Simulation summary

[r²SCAN] BaSc₄Si₅O₁₇ (P2₁/m): distance to the next valence band = 0.00 eV
[r²SCAN+rVV10] C15H10N4 (P-1): bulk modulus = 10 GPa
[r²SCAN] Rb₂TlBiO₄ (I4̄): electron effective mass = 1.50 electron masses
[r²SCAN+rVV10 shifted to the HSE06 gap] C₁₂H₂₃PSe (P1̄): refractive index at 589 nm (at 15° from b) = 1.70, refractive index at 589 nm (at 41° from c) = 1.72, refractive index at 589 nm (nearly perpendicular to the bc plane) = 1.81